First-principles data

NiRh4 in I4/mmm; r2SCAN meta-GGA; ΔEf: 0.03 eV atom⁻¹
BaGe2In4 in P42/mnm; GGA-PBEsol; average DOS within approximately ±0.4 eV of the Fermi level: 0.468 states/eV per atom
AlNaSi in P4/nmm, (100) facet, 8.2 Å thick; GGA-PBEsol; conduction band minimum below the vacuum level: 3.30 eV
Ga2Mg3Pd3 in Cmcm, (001) facet, 13.1 Å thick; HSE12s; average DOS within approximately ±0.2 eV of the Fermi level: 0.293 states/eV per atom
ScHfN2 in P4/mmm, (110) surface, 4.5 Å film; r²SCAN+D3(BJ)+SOC; average DOS within approximately ±0.2 eV of the Fermi level: 0.377 states/eV per atom
TiAl3-type Pd3In in I4/mmm, Co substituting for Pd (site 1 of 2), 1 in 24; r²SCAN+rVV10 (remark: doubtful: the cell isn't fully relaxed); average DOS within approximately ±0.4 eV of the Fermi level: 0.418 states/eV per atom; spin polarization ratio near the Fermi energy: -8.66 %; cell spin magnetic moment: 2.474 μ_B; maximum site-projected spin moment: 2.274 μ_B
Cd4S4TeZn in Imm2; HSE06 hybrid DFT; calculated max. energy gap near EF: 1.281 eV; calculated ε(lowest unoccupied) − ε(highest occupied): 1.281 eV
SnTa3 in Pm-3n, Y(Ta) center, 1 of 24 replaced; r2SCAN meta-GGA; average DOS within approximately ±0.4 eV of the Fermi level: 0.905 states/eV per atom